Simulation summary

crystal	functional	remark	result
amorphous Ga32In24Sn24Zn20 oxide	r2SCAN+rVV10	a learned potential made the glass	mean Born charge (Ga) 2.98 e; mean Born charge (In) 3.29 e; mean Born charge (O) -2.07 e; mean Born charge (Sn) 3.99 e; mean Born charge (Zn) 2.15 e
IGTO glass (Sn:Ga:In = 71:15:14)	r2SCAN+rVV10	a learned potential made the glass	mean Born charge (Ga) 3.08 e; mean Born charge (In) 3.39 e; mean Born charge (O) -2.08 e; mean Born charge (Sn) 4.10 e
Se-Sb glass (15 at.% Sb, balance Se)	r2SCAN+rVV10	a learned potential made the glass	mean Born charge (Sb) 2.83 e; mean Born charge (Se) -0.49 e
SiAlZrON glass (32.1 at.% Si, 4.9 at.% Al, 3.7 at.% Zr, 20.2 at.% O and 39.2 at.% N)	r2SCAN+rVV10	a learned potential made the glass	mean Born charge (Al) 2.79 e; mean Born charge (N) -2.41 e; mean Born charge (O) -2.06 e; mean Born charge (Si) 3.29 e; mean Born charge (Zr) 4.39 e
tin aluminum oxide glass (Al/(Sn+Al) = 0.29)	r2SCAN+rVV10	a learned potential made the glass	mean Born charge (Al) 2.97 e; mean Born charge (O) -2.02 e; mean Born charge (Sn) 4.08 e
aluminum hafnium yttrium oxide glass (Hf/(Al+Hf+Y) = 0.2, Y/(Al+Hf+Y) = 0.07)	r2SCAN+rVV10	a learned potential made the glass	mean Born charge (Al) 2.82 e; mean Born charge (Hf) 4.62 e; mean Born charge (O) -2.03 e; mean Born charge (Y) 3.70 e
hafnium scandium oxide glass (Sc/(Hf+Sc) = 0.46)	r2SCAN+rVV10	a learned potential made the glass	mean Born charge (Hf) 4.98 e; mean Born charge (O) -2.50 e; mean Born charge (Sc) 3.80 e
amorphous La59Al31Hf10 oxide	r2SCAN+rVV10	a learned potential made the glass	mean Born charge (Al) 2.66 e; mean Born charge (Hf) 4.56 e; mean Born charge (La) 4.03 e; mean Born charge (O) -2.36 e
amorphous Hf73Al27 oxynitride with 17% N	r2SCAN+rVV10	a learned potential made the glass	mean Born charge (Al) 3.00 e; mean Born charge (Hf) 4.87 e; mean Born charge (N) -3.00 e; mean Born charge (O) -2.45 e
zinc gallium tin oxide glass (Ga/(Zn+Ga+Sn) = 0.35, Sn/(Zn+Ga+Sn) = 0.19)	r2SCAN+rVV10	a learned potential made the glass	mean Born charge (Ga) 2.93 e; mean Born charge (O) -2.03 e; mean Born charge (Sn) 3.96 e; mean Born charge (Zn) 2.14 e
amorphous Zn65Al14Si13Sn8 oxide	r2SCAN+rVV10	a learned potential made the glass	mean Born charge (Al) 2.72 e; mean Born charge (O) -1.94 e; mean Born charge (Si) 3.22 e; mean Born charge (Sn) 3.81 e; mean Born charge (Zn) 2.12 e
niobium tantalum oxide glass (Nb0.5Ta0.5O2.5)	r2SCAN+rVV10	a learned potential made the glass	mean Born charge (Nb) 6.25 e; mean Born charge (O) -2.54 e; mean Born charge (Ta) 6.43 e